compound, symmetry, method, refractive index n (λ → ∞), high-frequency dielectric constant, index of refraction n for 589 nm light, Δn(λ → ∞), birefringence at 589 nm, direct absorption edge (α = 1 μm⁻¹) [eV]
Cs2ZrSe3, Cmcm, r²SCAN+rVV10 shifted to the HSE06 gap, 2.23, 4.95, 2.59, 0.199, 0.811, 2.15
monoclinic SrCa₂PbSe₄, "P2/m, No. 10", r²SCAN shifted to the HSE06 gap + SOC, 2.56, 6.58, 2.82, 0.042, 0.068, 2.55